Calculated properties

Sr4BaN2S2 in C2/m, #12
functional: r2SCAN+D3(BJ)
atomic volume: 25.7 A^3/atom

Ga4CdP4S in R3m, #160
functional: DFT-LDA
theoretical bandgap energy: 1.28 eV

Ga3Pt3Zr2Hf in Amm2, #38
functional: GGA-PBEsol
D(E) averaged from about 0.2 eV below to about 0.2 eV above E_F: 0.241 states/eV per atom
modulus of rigidity (Hill average): 75.67 GPa
Hill Young's modulus E_H: 198.3 GPa
ν_VRH: 0.310
polycrystalline longitudinal sound velocity: 4.706 km s⁻¹
polycrystalline transverse sound velocity: 2.469 km s⁻¹

ZrZn2O4 in Imma, #74
functional: r²SCAN
wavenumber of the lowest-lying optical phonon at the Brillouin zone centre (negative if imaginary): 44.80 1/cm

FeBaAsO6 in P312, #149
functional: PBEsol+U
remark: not the ground state
CBM effective mass: 1.26 m_0

AuAlS2 in I-42d
functional: DFT-LDA
direction-averaged hole mass m_h (harmonic mean): 0.496 m_0

NaSnP in R3m
functional: HSE
CBM effective mass: 0.27 m_0

AlAu2Pd2 in I4/mmm, #139
functional: PET-OMAD-S (machine-learned potential)
wavenumber of the lowest-lying optical phonon at the Brillouin zone centre (negative if imaginary): 73.39 1/cm